| crystal | symmetry | case | functional | remark | result |
|---|---|---|---|---|---|
| gas-phase reaction SiH3CH3 → SiHCH3 + H2 | - | - | r²SCAN-D4//PBE0-D3(BJ) | not checked against measurements | heat of reaction, ΔH, at 298 K 250.7 kJ mol⁻¹ |
| reaction MoCpN* → MoN* + (Cp)* on Mo(111) | - | - | rev-vdW-DF2 | this method missed its lab check; DFT didn't follow the whole path | transition-state energy relative to the adsorbed reactant 0.99 eV |
| bare (001) face of tetragonal-phase SrTiO3, terminated by a TiO2 plane | - | etch step *OH + *OH → *O + H2O(g) (H2O forming from OH and a neighbouring OH; once the site has reacted with 2 HF), simulation cell with a 1.21 nm² cross-section parallel to the surface | r²SCAN+rVV10 | not checked against measurements; the initial surface may have a lower form | reaction barrier 0.89 eV; reverse barrier from the adsorbed products 0.11 eV; effective barrier including desorption, defined as the largest rise from any state to a later state 1.33 eV |
| gas-phase reaction [ZnMe(OH)]2 → 2 ZnMe(OH) | - | - | a collision-limit estimate on ωB97M(2)//PBE0-D3(BJ) | not checked against measurements | log10 of an upper bound on the high-pressure rate constant in s⁻¹ at 200 °C 2.5; log10 of an upper bound on the high-pressure rate constant in s⁻¹ at 300 °C 5.2; log10 of an upper bound on the high-pressure rate constant in s⁻¹ at 400 °C 7.1 |
| silicon-doped HfO2, monoclinic P21/c polymorph, 6.25% cation-site doping | - | in-plane lattice fixed to the polar phase's (001) plane at -2% biaxial strain, most stable orientation of this phase, one Hf30Si2O64 special quasirandom structure | r2SCAN | not checked against measurements | average clamped static dielectric constant 17.2; strain-clamped static relative permittivity normal to the film, longest cell axis out of plane and unique twofold axis in plane 14.9; direction-averaged optical permittivity 4.51; lowest principal static dielectric constant at constant strain 14.5; middle principal static relative permittivity at fixed strain 18.4; maximum principal static dielectric constant, strain-clamped 18.6 |
| AlCl on Rh(111) | - | - | rev-vdW-DF2 | this method missed its lab check | adsorbate binding energy (negative = attractive) -3.33 eV; formation energy (reference species: Al(s), HCl(g), H2(g)) -2.95 eV |
| RuI2 adsorbed on Ru(0001) | - | - | RPBE//rev-vdW-DF2 | the same calculation in rev-vdW-DF2 missed its lab check | formation energy (reference species: Ru(s), HI(g), H2(g)) -2.10 eV |
| hydroxylated bixbyite In2O3(111) slab carrying 3.4 bridge-bonded OH per nm² | - | band of the bend of OH bonded to three In (the lower in wavenumber of 2 such; 3 modes per cell) at the reacting site after the step O-H* + HfCl4 → O-HfCl3* + HCl, cell covering 1.8 square nanometres | rev-vdW-DF2 | not checked against measurements; noisy force constants; the product may have lower forms | IR band intensity per simulation cell (electric field along the surface normal) 32 km/mol |
| α-alumina | R-3c | Fe-for-Al substitution, M_tot = 3 μ_B at q = +2, M_tot = 2 μ_B at q = +1 | HSE06 | such values missed their lab check | full width at half maximum of the emission band at 0 K for electron capture at charge +2 0.67 eV |
| (210) twin in C54 TiSi2 | - | with a the shortest axis and c the longest | RPBE | not checked against measurements | work of separation 2.21 J/m2 |
| Ta(CH3C(CH2)CH3)F4 adsorbed on Al-terminated Al3Ta(110) | - | - | rev-vdW-DF2 | - | longest intra-adsorbate Ta-F bond length 2.24 Å |
| aqueous cleavage of the Si-O bond of Si(CH3)3-OSiH3 (a cluster model of a low-k organosilicate) by water (helped by acetic acid) | - | adduct-free direct pathway, 1 M etchant, 3 added explicit waters | r²SCAN-D4/SMD//B3LYP-D4 | this method missed its lab check; the change with temperature is unreliable | log10 k (Eyring, per bond, k in s⁻¹, 80 °C, 1 M etchant) -3.8 |
| the gas-phase ion-pair formation e⁻ + HfH2Cl → HfH2⁺ + Cl⁻ + e⁻ | - | - | PBE0-D3(BJ)//ωB97X-D3(BJ) | not checked against measurements | 0 K thermochemical limit for the reaction 8.94 eV |
| tantalum arsenide | I41md | unsupported 1.76-nm-thick nanosheet with (001) faces, made, Ta-terminated upper face, dissimilar lower face, 12 atomic layers, 300 K, current flow along the in-plane <100> axis of lower conductance | PBEsol on rescaled r²SCAN geometries | not checked against measurements | ballistic-limit G/W (chemical potential shift Δμ = -0.2 eV) 9.11 G₀/nm; ballistic-limit G/W (chemical potential shift Δμ = -0.1 eV) 8.78 G₀/nm; ballistic-limit G/W (chemical potential shift Δμ = +0.1 eV) 5.73 G₀/nm; ballistic-limit G/W (chemical potential shift Δμ = +0.2 eV) 4.26 G₀/nm |
| a-Al2SiO5 | - | reaction Al-O + HF → Al-F + H-O of one molecule with one Al-O bond, cleavage of one 1.72 Å bond chosen for a low-lying transition state, between an attacked Al bonded to 4 O and a leaving O bonded to 1 Si and 1 Al with a bond angle of 121° | PBE0-D3(BJ) on r²SCAN+rVV10 geometries | barely checked against measurements; a learned potential made the glass; probably about 0.2 eV too low, to judge by coupled cluster on molecules; the search is unsure in glasses with a metal; next to no barrier is left with zero-point energy; the attacked bond doesn't fully break | transition-state energy above the molecule's lowest state beside the bond 0.03 eV |
| CHF3 adsorbed on hydroxylated hexagonal La2O3(0001), with 10.0 OH per nm² | - | coverage 0.83 per nm², intact | rev-vdW-DF2//r²SCAN+rVV10 | not checked against measurements; one of several forms of this termination; the surface is metastable, as it has a lower form | electronic adsorption energy ΔE_ads, exothermic negative -0.32 eV |
| porous OSG (SiCOH) with CH3/Si = 2/3 (Si27C18O45H54 cell) | - | one Xe atom | rev-vdW-DF2 on r²SCAN+rVV10 geometries | not checked against measurements; the glass is a bond-switching model; in some cells the gas only turns or shifts at the saddle, or one of the path's saddles is unconfirmed, so the barrier may be too low, or the top is approximate, as no saddle converged | overall permeation barrier along the optimal minimum-energy path (MEP) through the glass, referenced to the isolated gas species (5-cell median) -0.05 eV; energy barrier for diffusion along the easiest path through the glass (highest point minus lowest-energy site, median of 5 supercells) 0.25 eV |
| beta-Ga2O3 | C2/m | Mg on Ga's site next to a vacancy of O, charge +1, on the O site with 4 Ga at 1.87 to 2.08 Å and the Ga site with 6 O at 1.94 to 2.08 Å, atom: Ga with 5 O at 1.86 to 2.05 Å, 2.3 Å from the defect | PBEsol ΔSCF on r²SCAN geometries | such values missed their lab check, which had only other elements | Ga 2p binding energy shift with respect to the corresponding site in the pristine bulk 0.65 eV; Ga 2p binding energy minus its site-averaged value in the defect-free lattice 0.58 eV |
| step TiI2* + H* → TiI* + HI* on the Al-terminated γ-TiAl(110) surface | - | - | optB88-vdW//rev-vdW-DF2 | the same calculation in rev-vdW-DF2 missed its lab check; only an estimate, as no saddle converged | reaction barrier referenced to the separately adsorbed reactants 2.37 eV |
| gas-phase reaction TeMe(iBu) → TeMe + iBu | - | - | a collision-limit estimate on r²SCAN-D4//PBE0-D3(BJ) | not checked against measurements; spin-orbit coupling is treated only roughly | log10 of an upper bound on the high-pressure rate constant in s⁻¹ at 200 °C -2.3; log10 of an upper bound on the high-pressure rate constant in s⁻¹ at 300 °C 1.4; log10 of an upper bound on the high-pressure rate constant in s⁻¹ at 400 °C 4.1 |
| 4H-SiC (P63mc) with Te on 6.25% of the Si sites (3.0×10²¹ cm⁻³) | - | periodic array of neutral dopants, site beside 4 C (quasi-cubic), at the undoped r2SCAN lattice, site symmetry m | r2SCAN | not checked against measurements | c-axis lattice strain upon cell relaxation 1.610 %; strain ⊥ c expected on cell optimisation 0.926 %; doping-induced linear strain coefficient β (ε = βN) 3.82 Å^3; calculated bandgap shift caused solely by the dopants' lattice strain -0.033 eV |
| gas-phase reaction CoCp(CO)(thf) → CoCp(CO) + THF | - | thf: tetrahydrofuran | r²SCAN-D4//PBE0-D3(BJ) | this method missed its lab check; a ground state's spin is unsure | bond dissociation enthalpy at 298 K 42.1 kJ mol⁻¹ |
| near-interface N vacancy in Si4O5N2/Si(001) | - | 3.7 Å from interface 2 in a-Si4O5N2, coordinated by 3 Si | HSE06 | one site in one model; a metastable level; this method missed its lab check; includes rebonding | energy level above the valence band of silicon for a vertical change of charge state from -1 to 0 -0.09 eV; structural relaxation energy after vertical charging, q = -1 to q = 0 0.92 eV; total mass-weighted displacement, 0/-1 2.2 amu^½ Å |
| beta-Si3N4 | P63/m | Y on Si's site, charge -2, spin 1/2, about Cs symmetry, nucleus: Si with 4 N at 1.62 to 1.76 Å, 3.07 Å from the atom with the most spin, mean of 2 alike | HSE06 | this charge is never the stable one | integrated spin magnetization in the atom's Voronoi volume 0.013 electrons; Ns↑ − Ns↓ in the atom's PAW sphere 0.006 electrons; PAW-sphere p spin population of the atom 0.007 electrons; d contribution to the site's PAW-sphere spin magnetisation 0.001 electrons |